AgFe₂Zr₆ (space group Immm) by r2SCAN meta-GGA => E_form 0.04 eV atom⁻¹
BiGaNSc₄ (space group Cmcm) by r2SCAN meta-GGA => E_form -1.07 eV atom⁻¹
C₆H₈N₂O₂S₂ (space group P2₁/c) by r2SCAN+rVV10 => E_form -0.18 eV atom⁻¹
BaF₂₂Ru₂Xe₅ (space group Fmmm) by r2SCAN meta-GGA => E_form -1.55 eV atom⁻¹
C₁₆H₁₀BrNO₂ (space group P1̄) by r2SCAN+rVV10 => E_form -0.08 eV atom⁻¹
In₂Sc₂Zn (space group Amm2) by r2SCAN meta-GGA => E_form -0.46 eV atom⁻¹
AuGa₂La (space group Cmcm) by r2SCAN meta-GGA => E_form -0.79 eV atom⁻¹
Eu₃Nb₂O₉Zn (space group P3̄m1) by r2SCAN meta-GGA => E_form -2.96 eV atom⁻¹
Ga₆Sc₅Y (space group Immm) by r2SCAN meta-GGA => E_form -0.62 eV atom⁻¹
Co₂Nb₈RhSb₄ (space group I4̄2m) by r2SCAN meta-GGA => E_form -0.31 eV atom⁻¹
Na₂O₆PdSe₂ (space group C2/m) by r2SCAN meta-GGA => E_form -1.17 eV atom⁻¹
Na₂Sr₂Tl (space group I4/mmm) by r2SCAN meta-GGA => E_form -0.22 eV atom⁻¹